Computed values

Crystal  Space group  System  Functional  Remark  Classical activation energy for electron capture at charge +1, from the CC diagram [eV]  Eb (Marcus), electron capture, q = +1 [eV]
monoclinic HfO2  P21/c  Sr on Hf's site next to interstitial H, net spin 0 μB at charge +1 and 1 μB at charge 0  HSE06  one charge is never the lowest (negative U); from an extrapolated curve; such barriers missed their lab check, and real ones can be far lower  0.02  0.08